formula, case, theory, remark, result
"SiO2(101) (α-cristobalite, 4.9 single silanols/nm²)", "band of the symmetric C-H stretch of CH3 bonded to Al (3 modes per cell) at the reacting site after the step O-SiMe3* + [AlMe2(OiPr)]2 → O-Al2Me3(OiPr)2* + SiMe4 (earlier: SiMe3(NMe2) binds at O-H and loses NMe2 as HNMe2), in-plane cell area of 1.6 nm²", rev-vdW-DF2, the product may have lower forms, average bond length for the stretching mode 1.105 Å
otherwise H-terminated Si0.25Ge0.75(001)-(2×1), "band of the symmetric B-H stretch of BH2 bonded to two Si (one mode per cell) at the reacting site after the step B2H6(g) → BH3* + BH3(g) (at the two atoms of one dimer (bare Si and bare Si)), in-plane cell area of 2.5 nm²", r²SCAN+rVV10, the product may have lower forms, average bond length for the stretching mode 1.199 Å; longitudinal Cartesian force constant between the bonded atoms 21.1 eV/Å²
"hydroxylated α-Al2O3(0001), with 15.3 bridging OH per nm²", "band of the Al-O stretch of OH bonded to two Al and Zn (one mode per cell) at the reacting site after the step O-SiMe3* + ZnEt2 → O-ZnEt* + SiMe3Et (earlier: SiMe3(NMe2) binds at O-H and loses NMe2 as HNMe2), 1.4 nm² cell", DFT (PBEsol), another conformer than in r2SCAN+rVV10; the product may have lower forms, average bond length for the stretching mode 1.829 Å
bare Ru(0001), "band of the Ru-C stretch of CH bonded to two C and Ru (mixed with the skeletal bend at CH bonded to two C and Ru; the higher in wavenumber of 2 such; one mode per cell) at the reacting site after the step RuCp2 → Ru(C5H5)* + C5H5*, 1.0 nm² cell", rev-vdW-DF2, the product may have lower forms, average bond length for the stretching mode 2.179 Å
a-Si3N4 with 4.3 NH2 sites/nm² and 4.3 NH sites/nm², "band of the Si-N stretch of NH2 bonded to Si (mixed with the motion of the slab's own bonds; the higher in wavenumber of 2 such; 2 modes per cell) at the reacting site after the step N-H* + SiMe3(NMe2) → N-SiMe3* + HNMe2, in-plane cell area of 1.2 nm²", rev-vdW-DF2, "one small patch, and a learned potential made the glass; the product may have lower forms", average bond length for the stretching mode 1.734 Å
"Si0.5Ge0.5(100) with each dimer bearing OH at its Si end and H at its Ge end, on alternating sides from dimer to dimer along the row", "band of the Mo-Cl stretch of Cl bonded to Mo (mixed with the skeletal bend at Mo bonded to Cl and three O; one mode per cell) at the reacting site after the step O-H* + MoO2Cl2 → O-MoO2Cl* + HCl, in-plane cell area of 1.2 nm²", r²SCAN+rVV10, one random arrangement of the alloy; the product may have lower forms, average bond length for the stretching mode 2.253 Å; longitudinal Cartesian force constant between the bonded atoms 17.1 eV/Å²; contrib. of named motion to band 77 %
a-HfO2 with 6.7 surface OH sites per nm², "band of the Hf-O stretch of OH bonded to two Hf (one mode per cell) at the reacting site before the step O-H* + O-HfCl3* → (O)2HfCl2* + HCl (earlier: HfCl4 binds at O-H and loses Cl as HCl), in-plane cell area of 1.2 nm²", rev-vdW-DF2, "one small patch, and a learned potential made the glass", average bond length for the stretching mode 2.112 Å
bare Mo(110), "band of the symmetric Mo-C stretch of CH3 bonded to three Mo (one mode per cell) at the reacting site after the step NMe2* → NMe* + CH3* (earlier: NMe2 is adsorbed alone), 1.1 nm² cell", r²SCAN+rVV10, the product may have lower forms, average bond length for the stretching mode 2.353 Å; longitudinal Cartesian force constant between the bonded atoms 3.5 eV/Å²; contrib. of named motion to band 75 %
p(2×2) asymmetric-dimer phase of bare Si(100), "band of the C-H stretch of CH3 bonded to N (mixed with the antisymmetric C-H stretch of CH3 bonded to N; the higher in wavenumber of 2 such; one mode per cell) at the reacting site after the step HfCp(NMe2)3 → Hf(C5H5)(NMe2)2* + NMe2*, in-plane cell area of 1.2 nm²", rev-vdW-DF2, the product may have lower forms, average bond length for the stretching mode 1.109 Å
bare Al(111), "band of the symmetric C-H stretch of CH3 bonded to Si (2 modes per cell) at the reacting site after the step SiMe3* → SiMe2* + Me* (earlier: SiMe3(NMe2) dissociates at its bond to NMe2), 1.1 nm² cell", DFT (PBEsol), the product may have lower forms, average bond length for the stretching mode 1.105 Å
bare (111)-oriented Cu, "band of the C-H stretch of CH bonded to two C and Cu (4 modes per cell) at the reacting site after the step RuCp2 → Ru(C5H5)* + C5H5*, in-plane cell area of 0.9 nm²", rev-vdW-DF2, the product may have lower forms, average bond length for the stretching mode 1.092 Å
a-InGaZnO4 with 6.9 surface OH sites per nm², "band of the O-H stretch of OH bonded to Ga (one mode per cell) at the reacting site after the step O-H* + O-AlCl2* → (O)2AlCl* + HCl (earlier: AlCl3 monomer binds at O-H and loses Cl as HCl), in-plane cell area of 1.2 nm²", DFT (PBEsol), "one small patch, and a learned potential made the glass; other bonds also changed, which the equation doesn't show; the product may have lower forms", average bond length for the stretching mode 0.971 Å